PBEsol on HSE06 geometries predicts that the complex formed by a W dopant on a Hf site and an Al dopant on a Hf site in baddeleyite-type HfO₂ (charge 0, spin 1/2, about C1 symmetry, nucleus: Hf with 7 O at 2.02 to 2.24 Å, 3.38 Å from the atom with the most spin) (remark: hardly checked against measurements for such a metal; the isotropic part lacks core polarization) has an isotropic ¹⁷⁷Hf hyperfine coupling a of 34.1 MHz and an axial ¹⁷⁷Hf hyperfine coupling b (A∥ = a + 2b) of 1.20 MHz.